Task: estimate the r2SCAN+rVV10 with HSE06 band edges result for F-43m GaSb(110) on R-3m TlBiS2(10-14).
Answer: VBO (GaSb − TlBiS2) 0.758 eV and CBO (GaSb − TlBiS2) 0.976 eV